Computed values

crystal & symmetry & functional & formation energy per atom [eV/atom] \\
\hline
TmHfN₂ & Fd3̄m, cubic & r2SCAN & -2.07 \\